Computed values

crystal  case  functional  remark  O-H distance in the transition state (breaking bond) [Å]  magnitude of the transition state's imaginary frequency (rigid slab) [cm-1]  net Bader charge on the adsorbate in the transition state [e]  zero-point correction to the forward barrier [eV]
the reaction H2O* → OH* + H* on Ir(111) precovered with 7.8 CO per nm²  1.03 nm² cell  rev-vdW-DF2  the layer rearranges into a higher form than its reference, and a lower one may exist  1.48  911  -0.21  -0.17
loss of one H atom from adsorbed HCOOH to the Ru(0001) surface, leaving HCOO* and H*, at a PF3 precoverage of 2.9 per nm²  supercell area of 1.02 nm²  rev-vdW-DF2  -  1.43  859  -0.40  -0.20
decomposition of surface-bound CH3CH(CH3)OH to surface-bound CH3CH(CH3)O and H on Mo(110) with 8.0 coadsorbed Cl atoms per nm²  supercell area of 1.12 nm²  rev-vdW-DF2  -  1.25  1153  -0.39  -0.19